{"formula": "beta-Ga2O3", "sg": "#12", "case": "(V(O)–N(O)) defect complex, charge 0, spin 1/2, on the O site with 3 Ga at a mean 1.91 Å and the O site with 4 Ga at a mean 2.01 Å, about Cs symmetry, nucleus: O with 3 Ga at 1.84 to 1.96 Å, 3.52 Å from the atom with the most spin, mean of 2 alike", "xc": "HSE06", "remark": "this charge is never the stable one", "p-projected spin magnetization within the atom's PAW sphere [electrons]": 0.007}
{"formula": "wurtzite InN", "sg": "P63mc", "case": "interstitial Zn, with the pure elements as reservoirs", "xc": "r²SCAN with HSE06 band edges", "remark": "an unsure finite-size correction; a lower state may be missing; not checked against measurements", "formation energy (E_F = E_g/2) [eV]": 0.35, "defect charge state q (E_F at midgap) [e]": 2}